DFT results

formula	space group	theory	remark	formation energy [eV per atom]
ScNi4Sb	F-43m	r2SCAN	-	-0.34
K4ZnSb2	R-3m, rhombohedral	r2SCAN	-	-0.57
SrTeSO6	R3, rhombohedral	PBEsol	doubtful: it includes the strain energy of another functional's geometry	-1.33
AuCuAl	P3m1	r2SCAN	-	-0.17
SrSn2	P-3m1	PBEsol	-	-0.56
Li4RaSb2	R-3m, rhombohedral	LDA+SOC	doubtful: it includes the strain energy of another functional's geometry	-0.78
Ag3LiS2	R-3m	PBEsol	-	-0.26
BaCdBiF	P4/nmm, tetragonal	WC	-	-1.74
BaSrAgGe	R3m, rhombohedral	PBEsol	-	-0.39
In4P2AsSb	P3m1, trigonal	mBEEF	-	-0.24
ZrGeO4	Cmmm	SevenNet-l3i5 (machine-learned potential)	-	-2.38
CuInGa4S8	P-42m, tetragonal	SG4	-	-0.58